Calculated properties

potassium scandium niobium oxide KSc2NbO6 (R3); MACE-MPA-0 (machine-learned potential); lowest optical phonon at the zone centre (negative if imaginary): 121.0 cm⁻¹
L12 Ni3Cr, ε_[001] = -1%, uniaxial; MS-PBEl; calculated band gap: 0.00 eV